Computed values

monoanion [V(C2H5O7P2)(OH)(H2O)3]⁻ in water solution, octahedral, triplet, ligand bound by 2 phosphoryl O, protonated at alcohol O and phosphoryl O; ligand, in any protonation state: 1-hydroxyethane-1,1-diphosphonate | ωB97M-V/SMD//B3LYP-D4 with no outer waters | energy of the highest occupied molecular orbital: -9.042 eV | LUMO energy (may be a diffuse state): 0.555 eV | continuum-model energy of solvation: -392.3 kJ mol⁻¹ | dipole moment in the center-of-mass frame: 19.24 D
[NbO(C3H2O4)(C3H3O4)(H2O)2](aq), distorted pentagonal bipyramidal, singlet, ligand bound by 4 carboxyl O, protonated at carboxyl O; ligand, in any protonation state: malonate | ωB97M-V/SMD//B3LYP-D4 with no outer waters | energy of the highest occupied molecular orbital: -10.385 eV | LUMO energy (may be a diffuse state): 0.438 eV | continuum-model energy of solvation: -204.5 kJ mol⁻¹ | dipole moment: 20.80 D
[Hf(C6H4O2)(OH)(H2O)4]+ in aqueous media, pentagonal bipyramidal, singlet, ligand bound by 2 phenolic O; ligand, in any protonation state: catecholate | ωB97M-V/SMD//B3LYP-D4 with no outer waters | energy of the highest occupied molecular orbital: -7.822 eV | LUMO energy (may be a diffuse state): 0.481 eV | continuum-model energy of solvation: -411.1 kJ mol⁻¹ | dipole moment in the center-of-mass frame: 19.95 D
monoanion [Pb(C6H4O2)(OH)]⁻ in water solution, distorted trigonal pyramidal, singlet, ligand bound by 2 phenolic O; ligand, in any protonation state: catecholate | ωB97M-V/SMD//B3LYP-D4 with no outer waters | energy of the highest occupied molecular orbital: -7.113 eV | LUMO energy (may be a diffuse state): 0.999 eV | continuum-model energy of solvation: -273.2 kJ mol⁻¹ | dipole moment in the center-of-mass frame: 8.14 D
[Te(C4H2O6)(OH)4]²⁻(aq), octahedral, singlet, ligand bound by 2 alcohol O; ligand, in any protonation state: L-tartrate | ωB97M-V/SMD//B3LYP-D4 with no outer waters | energy of the highest occupied molecular orbital: -9.317 eV | LUMO energy (may be a diffuse state): -0.216 eV | continuum-model energy of solvation: -771.7 kJ mol⁻¹ | dipole moment in the center-of-mass frame: 15.45 D
aqueous [VF4(OH)(H2O)]⁻, octahedral, doublet | ωB97M-V/SMD//B3LYP-D4 with no outer waters | energy of the highest occupied molecular orbital: -9.982 eV | LUMO energy (may be a diffuse state): -0.461 eV | continuum-model energy of solvation: -291.9 kJ mol⁻¹ | dipole moment in the center-of-mass frame: 6.16 D
[Cu(NO3)3]²⁻(aq), distorted trigonal planar, singlet, ligand bound by 3 O; ligand, in any protonation state: nitrate | ωB97M-V/SMD//B3LYP-D4 with no outer waters | energy of the highest occupied molecular orbital: -8.357 eV | LUMO energy (may be a diffuse state): 0.821 eV | continuum-model energy of solvation: -647.3 kJ mol⁻¹ | dipole moment in the center-of-mass frame: 2.88 D